Simulation summary

[r²SCAN+U] CrCmTeO₆ (No. 163): average Bader charge of Cr = 1.89 e, Bader partial charge averaged over Cm sites = 2.28 e, average Bader charge of Te = 3.42 e, average Bader charge of O = -1.26 e
[r2SCAN meta-GGA] Ge₆La₄Mg₅ (No. 36): average Bader charge of La = 1.47 e, average Bader charge of Mg = 1.50 e, average Bader charge of Ge = -2.23 e
[r2SCAN meta-GGA] alpha-barium hexafluorozirconate: average Bader charge of Ba = 1.78 e, average Bader charge of Zr = 2.87 e, average Bader charge of F = -0.77 e
[r²SCAN+rVV10] Cs₃PuSb₂Te₆ (No. 12): average Bader charge of Cs = 0.75 e, average Bader charge of Pu = 1.61 e, average Bader charge of Sb = 0.74 e, average Bader charge of Te = -0.89 e
[r2SCAN meta-GGA] AlFeHfRu (No. 216): average Bader charge of Hf = 1.47 e, average Bader charge of Fe = -0.75 e, average Bader charge of Ru = -2.17 e, average Bader charge of Al = 1.45 e
[r²SCAN+rVV10] C₉H₁₂N₂O₃S (No. 2): average Bader charge of C = 0.36 e, average Bader charge of H = 0.17 e, average Bader charge of O = -1.27 e, average Bader charge of N = -1.35 e, average Bader charge of S = 1.27 e
[r2SCAN meta-GGA] Ca4Rh3H12 (Im-3m): average Bader charge of Ca = 1.49 e, average Bader charge of Rh = -0.33 e, average Bader charge of H = -0.41 e
[r²SCAN+rVV10] CsLaS₄Ti (No. 11): average Bader charge of Cs = 0.83 e, average Bader charge of La = 1.95 e, average Bader charge of Ti = 1.77 e, average Bader charge of S = -1.14 e
[r2SCAN meta-GGA] Ge₄La₃Ni₂Rh₂ (No. 71): average Bader charge of La = 1.54 e, average Bader charge of Ni = -0.62 e, average Bader charge of Rh = -0.64 e, average Bader charge of Ge = -0.53 e
[r2SCAN meta-GGA] Cu₂Pt₃ (No. 166): average Bader charge of Pt = -0.24 e, average Bader charge of Cu = 0.35 e
[r2SCAN meta-GGA] NiRhZn₃ (No. 63): average Bader charge of Ni = -0.15 e, average Bader charge of Rh = -0.68 e, average Bader charge of Zn = 0.28 e
[r2SCAN meta-GGA] Ir₄La₂SbSn₃ (No. 115): average Bader charge of La = 1.65 e, average Bader charge of Ir = -1.28 e, average Bader charge of Sn = 0.51 e, average Bader charge of Sb = 0.30 e